tetragonal SrPbMgMoO₆ in I4̄, no. 82
functional: r2SCAN with the gap of HSE06, with independent particles
film extinction coefficient at 248 nm: 1.73
film refractive index at 248 nm: 1.95

ZnIn2Ga2As4Te in P1
functional: HSE06
computed band gap Eg: 1.04 eV

cubic Tl₂AlTi(AsO₄)₃ in P2₁3, no. 198
functional: r2SCAN
volumetric mass density: 5.78 g/cm3
energy above the lowest-energy combination of other phases: 6 meV per atom
E_coh per atom: 4.76 eV atom⁻¹

BaAgN in P42/mmc
functional: r2SCAN+rVV10
total magnetic moment per atom: 0.00 Bohr magnetons per atom

monoclinic ZrTeO₄ in C2/c, no. 15
functional: r2SCAN
formation energy: -2.22 eV atom⁻¹

GaAlSi6As2 in R3m
functional: TASK
TASK-calculated energy separation between the lowest direct gap and the fundamental gap: 0.75 eV

tetragonal Cs₂CdSnTe₄ in I4̄2m, no. 121, temperature: 300
functional: HSE06
κL along c at room temperature (HSE06, phonon BTE): 1.09 W m-1 K-1

orthorhombic Zr₃GeO in Cmcm, no. 63, (131) surface plane
functional: r2SCAN
surface energy: 1.68 J/m^2

CaSm2Se4 in I-42d, (211) surface
functional: r2SCAN
surface energy: 0.63 J/m^2

BaMgPt2O6 in C2/m, (001) surface
functional: r2SCAN
remark: may be polar
surface energy: 1.58 J/m^2

orthorhombic TaSi in Cmcm, no. 63
functional: r2SCAN
computed band gap Eg: 0.00 eV

FePt2SbO8 in P2
functional: r2SCAN+U
formation energy: -1.18 eV atom⁻¹